First-principles data

compound; space group; system; functional; remark; result
reaction NiCp(NO)(g) + 2 SiH3N(CH3)2(g) → NiSi2(s) + 2 CH3NCH2(g) + 3/2 C2H2(g) + HCN(g) + CO(g) + 9/2 H2(g); -; -; ωB97M(2) with measured sublimation enthalpies and rev-vdW-DF2's formation energy of the solid; the same calculation in ωB97M-V missed its lab check; enthalpy change of the reaction at 298 K 4.23 eV
niobium carbide (NbC); #225; K diffusion by exchange with a vacancy, on Nb's site, paired with a vacancy of Nb, rich limits set by the pure elements or spontaneous vacancies, ignoring other compounds; optB86b-vdW on r²SCAN geometries; "the same calculation in r2SCAN missed its lab check; may not be converged with the cell's size; an upper bound; diffusion in real samples may be far faster"; "activation energy of diffusion with equilibrium vacancies, Nb-rich 7.18 eV; activation energy of diffusion with equilibrium vacancies, C-rich 7.05 eV"
monoclinic hafnium oxide; #14; In_Hf-In_Hf complex, charge -1, spin 1/2, about C1 symmetry, nucleus: O with 1 Hf at 2.12 Å and 2 In at 2.19 to 2.27 Å, with the most spin; DD-PBE0 on HSE06 geometries; this charge is never the stable one; "isotropic ¹⁷O HFCC -42.9 MHz; ¹⁷O anisotropic hfi parameter (A∥ − a)/2 -124 MHz; ¹⁷O quadrupole coupling constant -14.3 MHz; spin-up minus spin-down electron count in the atom's Voronoi cell 0.845 electrons"
A-lanthanum oxide; -; Y_La-Hf_La complex, in its lowest form at each charge; DD-r²SCAN; not checked against measurements; "lowest principal value of the elastic dipole tensor for q = -1, E_F = E_VBM (positive = expansive) -9.2 eV; elastic dipole tensor, middle principal component, q = -1, E_F at VBM, positive if the defect expands the lattice -2.8 eV; maximum principal elastic dipole, charge -1, E_F − E_VBM = 0 (positive for expansion) 0.3 eV"
amorphous In-Ga oxide (In:Ga = 1:5); -; "Ga atom (neighbours O at 1.84, 1.84 and 1.84 Å; H at 1.62 Å; nearest metal In at 2.98 Å; 1.59 Å from the defect) at an O vacancy holding one H (charge +1; as H on metal; the missing O was bonded to 1 In and 2 Ga; nearest metals Ga at 1.6 Å, In at 2.3 Å, Ga at 2.7 Å, Ga at 2.9 Å and Ga at 3.2 Å)"; LAK on r²SCAN geometries; "such values missed their lab check; a learned potential made the glass; includes a lasting rearrangement of the glass"; "C_Q(⁷¹Ga) 10.6 MHz; asymmetry parameter of the nuclear quadrupole interaction 0.25"
clean (110)-oriented InAs surface; -; "reaction Te(C2H5)2(g) → TeC2H5* + C2H5* (dissociative adsorption; TeC2H5 goes to the In atom and C2H5 to the As atom) at two bonded surface atoms (bare In and bare As), 1.57 nm² cell"; ωB97M-V//r²SCAN+rVV10; r2SCAN+rVV10 missed its lab check on barriers; "energy barrier measured from the adsorbed state 2.29 eV; apparent activation energy (TS relative to the separated reactants) 0.91 eV; E_a,rev 2.53 eV"
TS2 of aqueous NH2O⁻ etching of the Si-C bond in Si(OSiH3)(OH)2-CH3, a low-k organosilicate glass cluster; -; "3 further explicit waters, etchant at 1 mol/L, associative path; at this point: Si-C breaks and H transfer"; ωB97M-V/SMD//B3LYP-D4; -; "bond order (Wiberg) of the Si–C linkage to the departing fragment 0.21; IAO partial charge of the central Si 1.86 e; q_IAO(leaving C) -1.02 e"
surface-bound CH3CH2CH3 on aluminum-terminated Ni2Al3(10-11); -; -; r²SCAN+rVV10//rev-vdW-DF2; the same calculation in rev-vdW-DF2 missed its lab check; "energy of adsorption (negative = exothermic) -0.30 eV; formation energy relative to CH4(g) and H2(g) 1.21 eV"
the aqueous equilibrium [Au(NO3)(H2O)] + NO3⁻ ⇌ [Au(NO3)2]⁻ + H2O; -; ligand, in any protonation state: nitrate; PBE0-D3(BJ)/SMD//B3LYP-D4 with 12 explicit outer waters; "the same calculation in ωB97M-V/SMD missed its lab check; the method's mean absolute error on like measurements is 3.3 log units"; log10 K_assoc at T = 25 °C -4.0
polar orthorhombic (Pca21) ZrO2 with Be on 3.12% of the cation sites and compensating vacancies on 1.56% of the O sites; -; (001) film at -2% biaxial strain, one quasi-random Zr31BeO63 cell, uniform polarization reversal through the tetragonal structure; r²SCAN+rVV10; not checked against measurements; "energy offset of the reversed-polarization state from the starting state, without dopant migration 4.6 meV per formula unit; P_s along c (ΔP/2) 54.7 μC cm⁻²"
polar orthorhombic (Pca21) Hf0.5Zr0.5O2 with Be on 3.12% of the cation sites and compensating vacancies on 1.56% of the O sites; -; (001) film at 0% biaxial strain, one quasi-random Zr16Hf15BeO63 cell, lowest unconstrained path found for polarization reversal in 32 formula units; r2SCAN; not checked against measurements; polarisation switching barrier 28.5 meV per formula unit
hydroxylated α-Al2O3(0001) slab bearing 15.3 bridging OH per square nanometer of surface; -; band of the Si-O stretch of O bonded to two Al and Si (one mode per cell) at the reacting site after the step O-H* + SiPh(OMe)3 → O-SiPh(OMe)2* + MeOH, 1.4 nm² cell; r²SCAN+rVV10; "such values missed their lab check in r2SCAN+rVV10; the product may have lower forms"; "ω_harm 974 cm-1; vibrational wavenumber in the harmonic approximation with hydrogen exchanged for deuterium 970 cm-1"
bixbyite In2O3; Ia-3; Ga on In's site next to Mg on In's site, charge 0, spin 1/2, on the In site with 6 O at a mean 2.18 Å and the In site with 6 O at a mean 2.19 Å, about C1 symmetry, nucleus: In with 6 O at 2.11 to 2.33 Å, 2.33 Å from the atom with the most spin; r²SCAN on HSE06 geometries; a lower, rearranged state exists; "quadrupolar coupling constant C_Q of ¹¹⁵In 177 MHz; spin-up minus spin-down electron count in the atom's Voronoi cell -0.005 electrons"
a-SiO2 surface, OH coverage 4.1 nm⁻²; -; etch step (*O)3Si(OH) + HF(g) → (*O)3SiF + H2O(g) (HF replacing OH), at a site where one Si atom starts bonded to O at 1.60, O at 1.63, O at 1.64, O at 1.64 Å, 1.45 nm² cell; HSE06-D3(BJ)//r²SCAN+rVV10; "r2SCAN+rVV10 missed its lab check on barriers; one patch of a glass that a learned potential made; one site of one small amorphous model; the surface is metastable, as it has a lower form"; energy barrier from the adsorbed state 1.36 eV
interstitial H near the interface of SiO2 on the polar faces of GaN; -; 1.5 Å into the amorphous SiO2 from interface 1, the Ga face, (0001), of GaN against SiO2, bonded to 1 O at charge +1, bonded to 1 Ga at charge -1; r2SCAN; "one site in one model; the H stays a proton, with its electrons on the stack's own atoms; the same calculation in HSE06 missed its lab check"; Hubbard U of the defect level, U_eff, with q = 0 as the middle charge state -0.80 eV
Si3H8_ad → SiH3SiH2_ad + SiH3_ad on I-precovered Mo3Si(110) (Si-term., 5.9 I_ad/nm²); -; 1.35 nm² cell; RPBE//rev-vdW-DF2; "an adsorbed state may be short-lived; the layer rearranges into a higher form than its reference, and a lower one may exist; no saddle, and the path may rise further"; energy of the highest point on the proposed reaction path with respect to the isolated adsorbed products 1.19 eV
the reaction RhCl(PF3)2* → Rh(PF3)2* + Cl* on Rh(211) precovered with 7.9 CH3 per nm²; -; 1.78 nm² cell; harmonic transition-state theory on RPBE//rev-vdW-DF2; "the layer rearranges into a higher form than its reference, and a lower one may exist; a pose with a barely broken bond is lower; an adsorbed state may be short-lived; the barrier may be too high, as the path starts above the reactants' lowest state; the saddle has no imaginary mode on a rigid slab; the search may have missed a lower arrangement of the layer; may be too fast, as any rise to the separated fragments isn't counted; the reactant is unbound in this method, so this means little"; "log10 k_fwd (s⁻¹) at 200 °C 6.5; log10 k_fwd (s⁻¹) at 300 °C 7.5; log10 k_fwd (s⁻¹) at 400 °C 8.3"
isolated Cr atom on 2×1-reconstructed Si(100) with each dimer atom capped by one H; -; -; rev-vdW-DF2; "the same calculation in r2SCAN+rVV10 missed its lab check on barriers; the adatom is metastable, as it's lower once it enters or rearranges the surface; it lies within the top layers, so is no ordinary adatom; assumes that the spin changes freely along the path"; ΔE_hop, easy direction 0.515 eV
La/H co-substituted polar orthorhombic Hf0.5Zr0.5O2, La at 3.12% of the cation sublattice and H at 1.56% of the anion sublattice; -; stress-free, one quasi-random Zr16Hf15LaO63H cell, uniform polarization reversal with the polar and spacer layers swapping roles; LDA; not checked against measurements; "energy offset of the reversed-polarization state from the starting state, without dopant migration 15.1 meV per formula unit; P_s along c (ΔP/2) 54.6 μC cm⁻²"
wurtzite gallium nitride; -; V_Ga-Sn_Ga complex, charge +1, spin 3/2, about Cs symmetry; DD-PBE0 on HSE06 geometries; the ground state is unsure; "sum of Ga atomic spin populations -0.02 electrons; sum of N atomic spin populations 3.02 electrons; sum of Sn atomic spin populations 0.00 electrons"
surface reaction CH3OH(ads) + F(ads) → CH3O(ads) + HF(ads) on Mo(321) bearing 10.8 preadsorbed F per nm²; -; 1.11 nm² cell; RPBE//rev-vdW-DF2; not checked against measurements; Δ_rE for separately adsorbed species -0.11 eV
amorphous SnO2; -; one He atom; r²SCAN+rVV10; "not checked against measurements; a learned potential made the glass"; "insertion energy at the most favorable site (from the gas phase, negative when bound, median across 5 cells) 0.27 eV; ZPE-corrected solution energy at the most stable site (relative to the free gas, negative if bound, median of 5 cells) 0.33 eV"
In-Ga-Zn oxide (amorphous, 1:4:1 metal atomic ratio); -; "O atom (bonded to 1 Ga and 2 Zn; 3.79 Å from the defect) at interstitial H (charge -1; as a hydroxyl; nearest metals Zn at 2.4 Å, Ga at 2.5 Å, In at 2.6 Å, Zn at 2.7 Å and Zn at 2.7 Å)"; LAK on r²SCAN geometries; "such values missed their lab check; a learned potential made the glass; it may ionize in a larger cell; metals trap two of the electrons, and in HSE06 such forms are almost never as stable as charge +1"; nuclear quadrupole coupling constant C_Q of ¹⁷O 4.51 MHz
H interstitial in amorphous In-Ga-O (In:Ga = 1:1); -; mean over samples; HSE06 (relaxed in HSE06) + transition-state theory with r²SCAN prefactors; "a learned potential made the glass; the activation energy is too high, to judge by measurements"; "log D (base 10, D in cm²/s) at 100 °C with E_F pinned at the CBM and trapping in the -1 charge state -19.5; log D (base 10, D in cm²/s) at 200 °C with E_F pinned at the CBM and trapping in the -1 charge state -15.6"